- bare Ru(0001) versus hydroxylated hexagonal La2O3(0001), with 10.0 OH per nm², initial uptake of RuO4 with no inhibitor, gas-phase precursor at a pressure of 10 Pa: transition-state theory on optB88-vdW//r2SCAN+rVV10 (no better than guessing on published processes) (remark: r2SCAN+rVV10 missed its lab check on sticking probabilities; first steps on ideal surfaces, not a film's selectivity; the limits are for a further step that takes 1 s or no time; the slab has a lower form; this approach missed its lab check on selectivity; uptake on Ru(0001) may be too high) lower limit of log10 of the uptake rate on Ru(0001) over that on La2O3 (150 °C) 0.1, lower limit of log10 of the uptake rate on Ru(0001) over that on La2O3 (250 °C) 0.5, lower limit of log10 of the uptake rate on Ru(0001) over that on La2O3 (350 °C) 1.1, upper limit of log10 of the uptake rate on Ru(0001) over that on La2O3 (150 °C) 8.5, upper limit of log10 of the uptake rate on Ru(0001) over that on La2O3 (250 °C) 10.2, upper limit of log10 of the uptake rate on Ru(0001) over that on La2O3 (350 °C) 11.4